Calculated properties

Q: What does DFT-PBEsol give for Ga2AlN3 (I-4m2) (with the lattice vectors of In2AlN3)?
A: The conduction-band effective mass is 0.11 m_e.

Q: What does DFT-r2SCAN give for cesium hexafluoroniobate(V) (R-3) (remark: doubtful)?
A: The conduction-band effective mass is 7.12 m_e.

Q: What does DFT-PBEsol give for zircon-type ZrSiO4 (remark: doubtful)?
A: The conduction-band effective mass is 7.58 m_e.

Q: What does DFT-PBEsol give for zinc-blende aluminium arsenide?
A: The conduction-band effective mass is 0.31 m_e.
As measured, it has an electron mass of 0.35 m_e (zincblende, 300 K).

Q: What does GFN1-xTB (tight binding) give for zinc-blende BP (F-43m) (+0.75% biaxial strain in the (110) plane) (remark: doubtful)?
A: The conduction-band effective mass is 0.52 m_e.
Experiment gives unstrained BP (zincblende, F-43m) an electron mass of 0.67 m_e (300 K).

Q: What does DFT-PBEsol give for RbO (P63/mmc)?
A: The conduction-band effective mass is 1.26 m_e.

Task: estimate the DFT-PBEsol result for ordered Ba0.75Sr0.25Cl2 (Pm-3m).
Answer: conduction-band effective mass 0.61 m_e

Task: estimate the PW91 result for ScGaAlN3 (P3m1).
Answer: conduction-band effective mass 0.48 m_e

Q: What does DFT-PBE give for CaCSe3 (R-3c)?
A: The conduction-band effective mass is 0.80 m_e.

Q: What does DFT-PBEsol give for antifluorite dilithium selenide (uniaxial strain ∥ [001]: +1.6%)?
A: The conduction-band effective mass is 0.37 m_e.

Q: What does AM05 give for half-Heusler TiNiGe (F-43m) (at 3 GPa)?
A: The conduction-band effective mass is 0.90 m_e.

Q: What does GFN1-xTB (tight binding) give for 3C-carborundum (biaxially strained by -1.2% in the (001) plane)?
A: The conduction-band effective mass is 0.43 m_e.
In the lab, unstrained SiC (zincblende, F-43m) shows an electron mass of 0.31 m_e.

Task: estimate the DFT-PBEsol result for NaNCO (R3m).
Answer: conduction-band effective mass 0.65 m_e

Q: What does GLLB-SC give for ferroelectric LiNbO3 (R3c) (remark: doubtful)?
A: The conduction-band effective mass is 1.28 m_e.

Q: What does MS2 give for MgZn2O3 (I4/mmm)?
A: The conduction-band effective mass is 0.23 m_e.

Q: What does SCC-DFTB (tight binding) give for 2H-elemental silicon (P = 2 GPa)?
A: The conduction-band effective mass is 0.12 m_e.
Experiment gives Si (phase not stated) at ambient pressure an electron mass of 0.19 m_e (smallest effective mass).

Task: estimate the TASK result for HfSiC2 (P3m1) (+0.8% biaxial strain in the (0001) plane).
Answer: conduction-band effective mass 0.31 m_e

Q: What does DFT-PBEsol give for cubic zinc telluride?
A: The conduction-band effective mass is 0.09 m_e.
When ZnTe (F-43m) is measured, the electron mass is 0.122 m_e (cubic).

Q: What does DFT-r2SCAN give for BeAl2C2 (P-3m1)?
A: The conduction-band effective mass is 0.36 m_e.

Q: What does DFT-r2SCAN give for cristobalite-type boron arsenate?
A: The conduction-band effective mass is 0.67 m_e.

Q: What does DFT-PBE give for rock-salt calcium monosulfide (P = 2 GPa)?
A: The conduction-band effective mass is 0.41 m_e.

Task: estimate the PBE+D3 result for rock-salt strontium monosulfide (Fm-3m).
Answer: conduction-band effective mass 0.42 m_e

Task: estimate the DFT (LDA) result for sodium nitrite (Imm2).
Answer: conduction-band effective mass 2.58 m_e

Q: What does DFT-PBE give for calcite calcium carbonate (R-3c) (P = 10 GPa) (remark: doubtful)?
A: The conduction-band effective mass is 1.87 m_e.

Task: estimate the DFT-PBE result for zinc-blende ZnS (F-43m) (+1.6% biaxial strain in the (001) plane).
Answer: conduction-band effective mass 0.18 m_e
Experiment gives unstrained ZnS (zincblende, F-43m) an electron mass of 0.3 m_e (298 K).

Task: estimate the DFT (LDA) result for YAlN2 (P3m1) (ε_biax = +3% in the (0001) plane, all other strains zero).
Answer: conduction-band effective mass 0.24 m_e

Task: estimate the WC result for zircon-type LuVO4 (I41/amd).
Answer: conduction-band effective mass 1.07 m_e

Q: What does DFT-PBEsol give for Sr2ZnN2 (I4/mmm)?
A: The conduction-band effective mass is 0.33 m_e.

Q: What does rSCAN give for ordered Sc0.5In0.5N (P-4m2)?
A: The conduction-band effective mass is 0.28 m_e.

Task: estimate the DFT-r2SCAN result for rutile-type silicon(IV) oxide.
Answer: conduction-band effective mass 0.44 m_e
Experimentally, SiO2 (amorphous) has an electron mass of 0.5 m_e (film, tunnelling effective mass, thermally grown thin oxide, Fowler-Nordheim tunnelling).

Task: estimate the PBEsol+D3 result for cubic barium dichloride.
Answer: conduction-band effective mass 0.38 m_e

Q: What does DFT-PBE give for Pb3CdS4 (R-3m) (remark: doubtful)?
A: The conduction-band effective mass is 0.25 m_e.